Simulation summary

Within PBEsol, Mn3BiI3 (Pm) (remark: not the ground state) is found to have a density ρ of 5.169 g/cm3, a mean nearest-neighbour distance of 2.706 Å, a lattice parameter along the a axis of 7.389 Å, a lattice parameter b of 4.121 Å, a unit-cell parameter c of 7.961 Å and a conventional unit cell angle β of 90.84 degrees.

Hf2SnSiO8 (I-4m2) was studied in r2SCAN, where its density ρ equals 7.376 g/cm3, its mean nearest-neighbour distance equals 1.834 Å, its lattice parameter along the a axis equals 6.679 Å, its unit-cell parameter c equals 6.377 Å, its mean separation ⟨d⟩ between silicon and its 4 closest neighbors equals 1.644 Å and its mean separation ⟨d⟩ between tin and its 4 closest neighbors equals 1.912 Å.

Within PBEsol, VWO2 (R-3m) is found to have a density ρ of 10.61 g/cm3, a mean nearest-neighbour distance of 2.009 Å, a lattice parameter along the a axis of 2.709 Å, a unit-cell parameter c of 19.71 Å and a ⟨dNN⟩ (W site, 2-fold coordination) of 2.045 Å.

Pb2ZnSnTe4 (R3m) was studied in PBEsol, where its density ρ equals 7.683 g/cm3, its mean nearest-neighbour distance equals 3.053 Å, its lattice parameter along the a axis equals 4.380 Å, its unit-cell parameter c equals 43.28 Å and its ⟨dNN⟩ (Zn site, 6-fold coordination) equals 2.925 Å.

Within r2SCAN, Sc3HfN4 (Cmmm) is found to have a density ρ of 6.727 g/cm3, a mean nearest-neighbour distance of 2.238 Å, a lattice parameter along the a axis of 6.367 Å, a lattice parameter b of 8.996 Å, a unit-cell parameter c of 3.184 Å and a ⟨dNN⟩ (Hf site, 6-fold coordination) of 2.230 Å.

LaYSn2 (P4/mmm) was studied in r2SCAN, where its density ρ equals 6.709 g/cm3, its mean nearest-neighbour distance equals 3.205 Å, its lattice parameter along the a axis equals 4.064 Å, its unit-cell parameter c equals 6.972 Å and its ⟨dNN⟩ (Sn site, 13-fold coordination) equals 3.546 Å.

Within r2SCAN, Ta2Cr3Mn (R-3m) is found to have a density ρ of 11.79 g/cm3, a mean nearest-neighbour distance of 2.556 Å, a lattice parameter along the a axis of 4.827 Å, a unit-cell parameter c of 11.99 Å and a ⟨dNN⟩ (Cr site, 6-fold coordination) of 2.421 Å.

InAl3GaPAs4 (Cm) was studied in HSE06, where its density ρ equals 4.228 g/cm3, its mean nearest-neighbour distance equals 2.444 Å, its lattice parameter along the a axis equals 13.42 Å, its lattice parameter b equals 4.045 Å, its unit-cell parameter c equals 9.919 Å and its conventional unit cell angle β equals 119.6 degrees.

Sc3InN4 (Cmmm) was studied in r2SCAN, where its density ρ equals 5.386 g/cm3, its mean nearest-neighbour distance equals 2.251 Å, its lattice parameter along the a axis equals 6.404 Å, its lattice parameter b equals 9.132 Å, its unit-cell parameter c equals 3.223 Å and its ⟨dNN⟩ (In site, 6-fold coordination) equals 2.316 Å.

TaNbRu2 (Imma) was studied in r2SCAN, where its density ρ equals 12.54 g/cm3, its mean nearest-neighbour distance equals 2.703 Å, its lattice parameter along the a axis equals 6.067 Å, its lattice parameter b equals 6.774 Å, its unit-cell parameter c equals 6.132 Å and its mean separation ⟨d⟩ between tantalum and its 14 closest neighbors equals 2.926 Å.

La2CaNi2 (Cmmm) was studied in r2SCAN, where its density ρ equals 5.414 g/cm3, its mean nearest-neighbour distance equals 2.902 Å, its lattice parameter along the a axis equals 4.194 Å, its lattice parameter b equals 16.60 Å, its unit-cell parameter c equals 3.836 Å and its ⟨dNN⟩ (Ca site, 2-fold coordination) equals 3.312 Å.

Within r2SCAN, In2C3N6 (R32) is found to have a density ρ of 3.669 g/cm3, a mean nearest-neighbour distance of 1.403 Å, a lattice parameter along the a axis of 6.107 Å, a unit-cell parameter c of 14.70 Å and a mean separation ⟨d⟩ between indium and its 6 closest neighbors of 2.254 Å.

Within HSE06+D3, Li2HfCl6 (P-31m) is found to have a density ρ of 3.233 g/cm3, a mean nearest-neighbour distance of 2.469 Å, a lattice parameter along the a axis of 6.311 Å, a unit-cell parameter c of 6.032 Å and a ⟨dNN⟩ (Cl site, 3-fold coordination) of 2.518 Å.

Within r2SCAN, W2P3 (P-6m2) is found to have a density ρ of 9.772 g/cm3, a mean nearest-neighbour distance of 2.328 Å, a lattice parameter along the a axis of 3.317 Å, a unit-cell parameter c of 8.216 Å and a ⟨dNN⟩ (W site, 6-fold coordination) of 2.439 Å.

Within r2SCAN, RbAgSi2 (P4/mmm) is found to have a density ρ of 2.231 g/cm3, a mean nearest-neighbour distance of 2.588 Å, a lattice parameter along the a axis of 5.214 Å, a unit-cell parameter c of 6.832 Å and a mean radius of the first coordination shell around the silicon site of 2.072 Å.

Within r2SCAN, ZnTiO3 (Cmc2_1) is found to have a density ρ of 5.080 g/cm3, a mean nearest-neighbour distance of 1.890 Å, a lattice parameter along the a axis of 3.021 Å, a lattice parameter b of 13.71 Å, a unit-cell parameter c of 5.093 Å and a shortest Zn–X distance (X any atom) of 1.912 Å. In experiments on ZnTiO3 (R-3), the density is 5.16 g/cm³.